Computed values

PET-OMAD-S (machine-learned potential) gives TaV5C6 (C2/m) a VRH shear modulus G of 167.3 GPa, a Young's modulus (Voigt–Reuss–Hill average) of 420.6 GPa, a ν (Hill average) of 0.257, a polycrystalline longitudinal elastic wave velocity vl of 8.160 km/s, a transverse acoustic velocity vT in polycrystalline form of 4.666 km/s and a Debye temperature ΘD from the average sound velocity of 738.2 K. MACE-MPA-0 (machine-learned potential) gives ordered Li2BeSn0.75Ge0.25 (P-43m) a VRH shear modulus G of 37.16 GPa, a Young's modulus (Voigt–Reuss–Hill average) of 89.15 GPa, a Γ-point frequency of the computational cell's topmost phonon branch of 418.6 1/cm, a mixing enthalpy with respect to F-43m Li2BeSn and F-43m Li2BeGe of 3.148 meV atom⁻¹, a ν (Hill average) of 0.200 and a polycrystalline longitudinal elastic wave velocity vl of 5.051 km/s. PET-OMat-S (machine-learned potential) predicts that Nb2Cu3Al (P6_3/mmc) has a VRH shear modulus G of 75.16 GPa, a Young's modulus (Voigt–Reuss–Hill average) of 195.2 GPa, a C11 of 255.9 GPa, a C12 of 108.9 GPa, a C13 of 117.3 GPa and a C33 of 256.2 GPa. SevenNet-l3i5+D3(BJ) (machine-learned potential) predicts that SrCa2Mg3O6 (C2/m) has a VRH shear modulus G of 71.49 GPa, a Young's modulus (Voigt–Reuss–Hill average) of 177.5 GPa, a Γ-point frequency of the computational cell's topmost phonon branch of 536.9 1/cm, a mixing enthalpy with respect to C2/m SrCa5O6 and C2/m SrMg5O6 of 54.54 meV atom⁻¹, a ν (Hill average) of 0.241 and a polycrystalline longitudinal elastic wave velocity vl of 7.406 km/s. MACE-MPA-0 (machine-learned potential) predicts that CaY2Pd (P4/mmm) has a VRH shear modulus G of 17.95 GPa, a Young's modulus (Voigt–Reuss–Hill average) of 46.43 GPa, a C11 of 80.56 GPa, a C12 of 22.14 GPa, a C13 of 26.33 GPa and a C33 of 41.58 GPa. DFT-PBEsol predicts that YTaN2O (Pmc2_1) has a VRH shear modulus G of 109.3 GPa, a Young's modulus (Voigt–Reuss–Hill average) of 280.7 GPa, a ν (Hill average) of 0.284, a polycrystalline longitudinal elastic wave velocity vl of 6.502 km/s and a transverse acoustic velocity vT in polycrystalline form of 3.569 km/s. DFT-PBEsol gives CdHg2S3 (Imm2) a VRH shear modulus G of 16.29 GPa, a Young's modulus (Voigt–Reuss–Hill average) of 44.85 GPa, a ν (Hill average) of 0.377, a polycrystalline longitudinal elastic wave velocity vl of 3.502 km/s, a transverse acoustic velocity vT in polycrystalline form of 1.558 km/s and a Debye temperature ΘD from the average sound velocity of 178.6 K. PET-OMat-S (machine-learned potential) gives MnPd3Ga2 (P4/mmm) a VRH shear modulus G of 23.17 GPa, a Young's modulus (Voigt–Reuss–Hill average) of 65.72 GPa, a C11 of 142.2 GPa, a C12 of 137.1 GPa, a C13 of 116.4 GPa and a C33 of 178.2 GPa. DFT-PBEsol predicts that MgLaZnIn (F-43m) has a VRH shear modulus G of 26.47 GPa, a Young's modulus (Voigt–Reuss–Hill average) of 68.51 GPa, a C11 of 88.84 GPa, a C12 of 38.80 GPa, a C44 of 27.48 GPa and a ν (Hill average) of 0.294. MACE-MPA-0 (machine-learned potential) gives ordered Na0.5Li1.5MnBr2Cl2 (Pm) a VRH shear modulus G of 9.83 GPa, a Young's modulus (Voigt–Reuss–Hill average) of 25.24 GPa, a Γ-point frequency of the computational cell's topmost phonon branch of 320.2 1/cm, a mixing enthalpy with respect to Pmm2 Li2MnBr2Cl2 and Pmm2 Na2MnBr2Cl2 of 0.251 meV atom⁻¹, a ν (Hill average) of 0.284 and a polycrystalline longitudinal elastic wave velocity vl of 3.273 km/s. SevenNet-0 (machine-learned potential) predicts that La3IrAu (Cmcm) has a VRH shear modulus G of 8.33 GPa, a Young's modulus (Voigt–Reuss–Hill average) of 23.57 GPa, a ν (Hill average) of 0.415, a polycrystalline longitudinal elastic wave velocity vl of 2.557 km/s, a transverse acoustic velocity vT in polycrystalline form of 0.973 km/s and a Debye temperature ΘD from the average sound velocity of 105.2 K. MACE-MPA-0 (machine-learned potential) gives SrScHfPt2 (I-4m2) a VRH shear modulus G of 31.45 GPa, a Young's modulus (Voigt–Reuss–Hill average) of 83.35 GPa, a C11 of 122.5 GPa, a C12 of 51.37 GPa, a C13 of 63.63 GPa and a C33 of 113.5 GPa. rVV10 gives InAlS3 (Cmc2_1) a VRH shear modulus G of 16.55 GPa, a Young's modulus (Voigt–Reuss–Hill average) of 43.57 GPa and a ν (Hill average) of 0.317. PET-OMat-S (machine-learned potential) gives Hf4NiGe (I422) a VRH shear modulus G of 36.21 GPa, a Young's modulus (Voigt–Reuss–Hill average) of 98.54 GPa, a C11 of 168.9 GPa, a C12 of 107.1 GPa, a C13 of 96.81 GPa and a C33 of 134.4 GPa. PET-MAD-S 1.6 (machine-learned potential) gives Cu2ZnGeTe3Se (Cm) a VRH shear modulus G of 25.13 GPa, a Young's modulus (Voigt–Reuss–Hill average) of 65.32 GPa, a Γ-point frequency of the computational cell's topmost phonon branch of 229.4 1/cm, a mixing enthalpy with respect to I-42m Cu2ZnGeTe4 and I-42m Cu2ZnGeSe4 of 8.581 meV atom⁻¹, a ν (Hill average) of 0.299 and a polycrystalline longitudinal elastic wave velocity vl of 3.876 km/s. PET-OMat-S (machine-learned potential) predicts that Ga2Al5Sb7 (R3m) has a VRH shear modulus G of 28.21 GPa, a Young's modulus (Voigt–Reuss–Hill average) of 70.77 GPa, a C11 of 90.54 GPa, a C12 of 29.52 GPa, a C13 of 23.91 GPa and a C33 of 96.37 GPa. DFT (r2SCAN) gives Cu3Ta2O8 (P-1) (remark: not the ground state) a VRH shear modulus G of 56.80 GPa, a Young's modulus (Voigt–Reuss–Hill average) of 148.1 GPa, a largest single-site spin moment (m_max) of 0.690 μ_B, a ν (Hill average) of 0.304, a polycrystalline longitudinal elastic wave velocity vl of 5.172 km/s and a transverse acoustic velocity vT in polycrystalline form of 2.746 km/s. MACE-MPA-0 (machine-learned potential) predicts that Y3ZnAl2 (P-3m1) has a VRH shear modulus G of 37.16 GPa, a Young's modulus (Voigt–Reuss–Hill average) of 92.80 GPa, a C11 of 122.5 GPa, a C12 of 37.28 GPa, a C13 of 25.42 GPa and a C33 of 132.5 GPa. DFT-PBEsol predicts that ordered Cs0.2Rb0.8F (C2/m) has a VRH shear modulus G of 13.51 GPa, a Young's modulus (Voigt–Reuss–Hill average) of 34.88 GPa, a ν (Hill average) of 0.291, a polycrystalline longitudinal elastic wave velocity vl of 3.333 km/s and a transverse acoustic velocity vT in polycrystalline form of 1.809 km/s. MACE-MPA-0 (machine-learned potential) predicts that LaRuCoB2 (I-4m2) has a VRH shear modulus G of 49.86 GPa, a Young's modulus (Voigt–Reuss–Hill average) of 127.8 GPa, a C11 of 201.7 GPa, a C12 of 34.32 GPa, a C13 of 64.98 GPa and a C33 of 147.6 GPa. hybrid DFT (HSE06) predicts that ordered Cd0.5Hg0.5Ge0.5Si0.5P2 (I-4) has a VRH shear modulus G of 43.40 GPa, a Young's modulus (Voigt–Reuss–Hill average) of 110.1 GPa, a C11 of 122.7 GPa, a C12 of 58.16 GPa, a C13 of 61.07 GPa and a C33 of 108.9 GPa. PET-MAD-S 1.6 (machine-learned potential) predicts that HT-TiPtGe (Pnma) has a VRH shear modulus G of 68.00 GPa, a Young's modulus (Voigt–Reuss–Hill average) of 180.0 GPa, a ν (Hill average) of 0.324, a polycrystalline longitudinal elastic wave velocity vl of 4.833 km/s, a transverse acoustic velocity vT in polycrystalline form of 2.467 km/s and a Debye temperature ΘD from the average sound velocity of 329.1 K. MACE-MPA-0 (machine-learned potential) predicts that Sr2Pd6Cu3Ag (P-6m2) has a VRH shear modulus G of 41.00 GPa, a Young's modulus (Voigt–Reuss–Hill average) of 106.3 GPa, a Γ-point frequency of the computational cell's topmost phonon branch of 238.6 1/cm, a mixing enthalpy with respect to P6/mmm SrPd3Cu2 and P6/mmm SrPd3Ag2 of 10.27 meV atom⁻¹, a ν (Hill average) of 0.296 and a polycrystalline longitudinal elastic wave velocity vl of 4.146 km/s. PET-OMat-S (machine-learned potential) predicts that ordered In0.25Ga0.75P0.75As0.25 (Pm) has a VRH shear modulus G of 39.94 GPa, a Young's modulus (Voigt–Reuss–Hill average) of 99.92 GPa, a ν (Hill average) of 0.251, an empirically estimated Vickers hardness of 6.030 GPa, a polycrystalline longitudinal elastic wave velocity vl of 5.194 km/s and a transverse acoustic velocity vT in polycrystalline form of 2.995 km/s. MACE-MPA-0 (machine-learned potential) predicts that LaAl2C2 (P-3m1) has a VRH shear modulus G of 84.57 GPa, a Young's modulus (Voigt–Reuss–Hill average) of 210.4 GPa, a C11 of 246.8 GPa, a C12 of 64.47 GPa, a C13 of 93.54 GPa and a C33 of 236.7 GPa. MACE-MPA-0 (machine-learned potential) predicts that Zr2PdPtGe2 (Pmc2_1) has a VRH shear modulus G of 77.93 GPa, a Young's modulus (Voigt–Reuss–Hill average) of 201.5 GPa, a Γ-point frequency of the computational cell's topmost phonon branch of 232.2 1/cm, a mixing enthalpy with respect to Pnma ZrPtGe and Pnma ZrPdGe of -4.462 meV atom⁻¹, a ν (Hill average) of 0.293 and a polycrystalline longitudinal elastic wave velocity vl of 5.150 km/s. MACE-MPA-0 (machine-learned potential) gives IrRh2Ni2Al5 (R3m) a VRH shear modulus G of 72.25 GPa, a Young's modulus (Voigt–Reuss–Hill average) of 192.8 GPa, a C11 of 321.2 GPa, a C12 of 138.6 GPa, a C13 of 120.2 GPa and a C33 of 347.4 GPa. PET-OMat-S (machine-learned potential) gives Ta4FePt (P4/mcc) a VRH shear modulus G of 74.13 GPa, a Young's modulus (Voigt–Reuss–Hill average) of 199.7 GPa, a C11 of 321.7 GPa, a C12 of 207.6 GPa, a C13 of 125.3 GPa and a C33 of 400.1 GPa. DFT-PBEsol predicts that Sc3In2Ga2N7 (R3m) has a VRH shear modulus G of 103.1 GPa, a Young's modulus (Voigt–Reuss–Hill average) of 264.8 GPa, a C11 of 384.0 GPa and a C12 of 138.0 GPa. PET-OMAD-S (machine-learned potential) predicts that ordered AgAl0.25Ga0.75Se2 (P1) has a VRH shear modulus G of 16.80 GPa, a Young's modulus (Voigt–Reuss–Hill average) of 45.87 GPa, a Γ-point frequency of the computational cell's topmost phonon branch of 352.1 1/cm, a mixing enthalpy with respect to Pna21 AgAlSe2 and Pna21 AgGaSe2 of 0.695 meV atom⁻¹, a ν (Hill average) of 0.365 and a polycrystalline longitudinal elastic wave velocity vl of 3.772 km/s. PET-OMat-S (machine-learned potential) gives CaAu3Zn3 (P6_3/m) a VRH shear modulus G of 14.98 GPa, a Young's modulus (Voigt–Reuss–Hill average) of 41.76 GPa, a C11 of 69.82 GPa, a C12 of 55.10 GPa, a C13 of 61.02 GPa and a C33 of 122.3 GPa. SevenNet-l3i5 (machine-learned potential) gives YLuTa2O8 (C2) a VRH shear modulus G of 68.42 GPa, a Young's modulus (Voigt–Reuss–Hill average) of 178.4 GPa and a ν (Hill average) of 0.304.